| Formula | Space group | System | Functional | Ionization potential [eV] |
|---|---|---|---|---|
| SiO2 | - | (100) slab, around 10 Å in thickness | HSE06@PBE | 10.0 |
| CdMgCl4 | - | isolated sheet | HSE06@PBE | 9.0 |
| GaAl4P5 | Imm2 | (100) surface, 7.7 Å film | DFT (PBEsol) | 5.7 |
| Cd2ZnS2Se | Imm2, #44 | (010)-oriented surface, slab thickness = 18.2 Å | PBEsol+D3(BJ) | 5.8 |
| GaAl4PAs4 | R3m, #160 | (11-20)-oriented surface, slab thickness = 8.0 Å | DFT (r2SCAN) | 5.6 |
| rutile HfO2 | - | (001)-oriented surface, slab thickness = 19.4 Å | DFT (r2SCAN) | 6.0 |
| ZnCl2 | Pna2_1, #33 | (100)-oriented surface, slab thickness = 6.4 Å | DFT (PBEsol) | 7.4 |
| AgHF2 | R-3m, #166 | (11-20)-oriented surface, slab thickness = 9.3 Å | DFT (r2SCAN) | 5.9 |
| Ga2PSb | - | (11-20) film, about 8 Å thick, with Bi for the outermost Sb | HSEsol | 5.0 |
| In2GaSb3 | Imm2, #44 | (010)-oriented surface, slab thickness = 13.5 Å | DFT (PBEsol) | 4.5 |
| Cd4HgSSe4 | R3m, #160 | (11-20)-oriented surface, slab thickness = 6.4 Å | DFT (PBEsol) | 5.6 |
| HfZrPtS6 | - | isolated sheet | PW91 | 6.3 |